## AlIn2B3P3Sb3 (space group P31m)
PBEsol results
Vickers hardness (empirical estimate): 7.704 GPa
longitudinal speed of sound in a polycrystal: 5.476 km/s
transverse speed of sound in a polycrystal: 3.196 km/s
elastic Debye temperature: 384.3 K

## RbAg3CdC6N6 (space group P312), neutral Cd-on-Ag antisite, 34-atom cell
HSE06 results
calculated widest gap near the Fermi level: 2.663 eV
calculated gap between filled and empty levels: 0.000 eV

## Co2Pt (space group #139)
PBEsol results
lattice constant a: 2.630 Å
lattice constant c: 10.52 Å
density: 14.29 g/cm³
mean distance to the nearest neighbour: 2.483 Å
shortest distance between two atoms: 2.409 Å

## Fe3Pt4Ni2 (space group C2/m), (100) surface, 3.9 Å film
PBEsol results
calculated band gap: 0.0 eV

## Cs4AuBr3 (space group #65), neutral vacant Au site, 32-atom cell, from the pure elements
SevenNet-0 (machine-learned potential) results
formation energy: -0.8 eV

## NiAs-type titanium monosulphide, Se-for-S substitution, 1 in 18
LAK results
density of states within about 0.4 eV of the Fermi level: 0.612 states/eV per atom

## Mn2AlSi (space group #123)
PBEsol results
calculated band gap: 0.0 eV

## CaPd3Si2 (space group #44)
HSE12s results
remark: doubtful
density of states within about 0.4 eV of the Fermi level: 0.288 states/eV per atom